Simulation summary

- substitutional In on the Si site 2.3 Å below the Mo/Si-terminated (110) surface of tetragonal MoSi$_{2}$: rev-vdW-DF2 vertical offset of In above the highest atoms of the clean substrate -2.20 Å, off-center displacement of In 0.08 Å, d$_{min}$(In–Si) 2.64 Å, d$_{min}$(In–Mo) 2.68 Å, net Bader charge of In 0.22 e, maximum host-atom displacement 0.22 Å